Simulation summary

According to r²SCAN with HSE06 band edges, an interstitial Ta atom (Ta_i) in C-type yttrium oxide (remark: a lower state may be missing; an unsure finite-size correction; such peaks were too low in GaN) has an emission peak if radiative (electron capture at charge +5) of 1.91 eV. At the r²SCAN with HSE06 band edges level, Si-site Nb (NbSi) in 4H-silicon carbide (on the 2a site with 4 C neighbours at a mean 1.88 Å) (remark: such peaks were too low in GaN) shows an emission peak if radiative (hole capture at charge 0) of 1.90 eV. According to r²SCAN with HSE06 band edges, an interstitial Al atom (Al_i) in hafnon (hafnium silicate) (remark: a lower state may be missing; the guest may have taken a host atom's site; the carriers may be the host's own; a charge may not be stable; such peaks were too low in GaN) has an emission peak if radiative (hole capture at charge -3) of 4.62 eV. According to r²SCAN with HSE06 band edges, Pb on Al's site in wurtzite AlN [P63mc] (remark: such peaks were too low in GaN; this method missed its lab check on levels) has an emission peak if radiative (hole capture at charge 0) of 2.53 eV. According to r²SCAN with HSE06 band edges, interstitial W in monoclinic HfO2 [P21/c] (remark: a lower state may be missing; an unsure finite-size correction; such peaks were too low in GaN) has an emission peak if radiative (hole capture at charge +2) of 2.17 eV. According to r²SCAN with HSE06 band edges, Ta-site Mg (MgTa) in orthorhombic tantalum(V) nitride (on the 8f site with 6 N neighbours at a mean 2.09 Å) (remark: such peaks were too low in GaN) has an emission peak if radiative (electron capture at charge +1) of 0.69 eV. At the r²SCAN with HSE06 band edges level, O-site N (NO) in ordered Hf0.5Zr0.5O2 [Cmmm, orthorhombic] (on the 4g site with 1 Hf + 2 Zr neighbours at a mean 2.10 Å) (remark: such peaks were too low in GaN; this method missed its lab check on levels) shows an emission peak if radiative (electron capture at charge 0) of 2.36 eV. At the r²SCAN with HSE06 band edges level, an interstitial Ag atom (Ag_i) in hexagonal lanthanum oxide (remark: a lower state may be missing; such peaks were too low in GaN) shows an emission peak if radiative (hole capture at charge -1) of 2.68 eV. At the r²SCAN with HSE06 band edges level, an interstitial Ti atom (Ti_i) in zinc blende ZnSe (remark: a lower state may be missing; such peaks were too low in GaN) shows an emission peak if radiative (hole capture at charge +1) of 1.14 eV. At the r²SCAN with HSE06 band edges level, an interstitial Ni atom (Ni_i) in ordered Ga0.125Al0.875N [Cm, monoclinic] (an ordered alloy) (remark: a lower state may be missing; such peaks were too low in GaN) shows an emission peak if radiative (electron capture at charge +1) of 1.89 eV. According to r²SCAN with HSE06 band edges, Si-site Y (YSi) in α-silicon nitride [P31c, trigonal] (on the 6c site with 4 N neighbours at a mean 1.74 Å) (remark: such peaks were too low in GaN; this method missed its lab check on levels) has an emission peak if radiative (electron capture at charge 0) of 2.78 eV. At the r²SCAN+rVV10 with HSE06 band edges level, Mo-site Ru (RuMo) in 2H-molybdenum disulfide [P63/mmc, hexagonal] (remark: such peaks were too low in GaN) shows an emission peak if radiative (electron capture at charge +1) of 0.77 eV. According to r²SCAN with HSE06 band edges, an interstitial Ta atom (Ta_i) in α-alumina [R-3c, rhombohedral] (remark: a lower state may be missing; the guest may have taken a host atom's site; an unsure finite-size correction; such peaks were too low in GaN) has an emission peak if radiative (hole capture at charge +3) of 2.35 eV. At the r²SCAN with HSE06 band edges + a polaron self-interaction correction level, Ta-site Y (YTa) in B-tantalum pentoxide [C2/c, monoclinic] (remark: a charge may not be stable; such peaks were too low in GaN) shows an emission peak if radiative (electron capture at charge -1) of 2.17 eV. At the r²SCAN with HSE06 band edges level, a substitutional Pb atom (PbC) in carbon (C) [Fd-3m, cubic] (remark: not converged with the cell's size; such peaks were too low in GaN) shows an emission peak if radiative (electron capture at charge +1) of 4.59 eV. At the r²SCAN with HSE06 band edges level, P on O's site in α-quartz GeO2 [P3121] (remark: such peaks were too low in GaN; this method missed its lab check on levels) shows an emission peak if radiative (hole capture at charge -1) of 3.09 eV.